Calculated properties

crystal & symmetry & system & theory & volume [Å³/atom] \\
\hline
Sn5S3Se2 & R-3m & - & WC & 25.3 \\
Li2MgZnAs2 & P-4m2 & 1 + 1 superlattice & MS2 & 18.2 \\